compound; symmetry; experiment; theory; formation energy per atom [eV per atom]
Tl2PbPuBr8; #10; -; r2SCAN+rVV10; -1.19
AgSnH2F8; #2; -; r2SCAN+rVV10; -1.97
Mg3Pt2In; #227; -; r2SCAN; -0.69
SrThN2; #194; -; r2SCAN; -1.51
RbHg3F7; C2/m; -; r2SCAN; -1.83
TbIr4B4; #86; -; r2SCAN; -0.63
InCrI6; #5; -; r2SCAN+U+rVV10; -0.58
Ta2Nb3B6; #65; -; r2SCAN; -0.85
Ba8RhPt2In; #10; -; r2SCAN; -0.47
LiAgMn2Br6; #146; -; r2SCAN+U+rVV10; -1.15
Sr2Rh5Cu12; #166; -; r2SCAN; -0.07
NiCu3; #139; -; r2SCAN; 0.03
titanium nickelide; #157; TiNi (phase not stated): formation enthalpy -66.53 kJ/mol, or -0.3448 eV/atom (298 K); r2SCAN; -0.37
PuRhGa; #189; -; r2SCAN; -0.77
YAu3Zn9; C2/m; -; r2SCAN; -0.26
AlVO3; #62; -; r2SCAN+U; -2.87
CaMg6; #62; -; r2SCAN; -0.02
AcZnIO6; P312; -; r2SCAN; -1.70
HfMoN; #129; -; r2SCAN; -1.28
Ni5PdB2; #71; -; r2SCAN; -0.15
HgH4Se; #2; -; r2SCAN+rVV10; 0.03
Rb2Co[B6O7(OH)6]2·4H2O; #2; -; r2SCAN+U; -1.92
YMg3Ag4; #123; -; r2SCAN; -0.21
Ti6MoGa; P-6m2; -; r2SCAN; -0.08